First-principles data

tetragonal Y2AgO4 [I4/mmm, no. 139], at 4 GPa
functional: PBEsol
ΔV/V: -2.664 %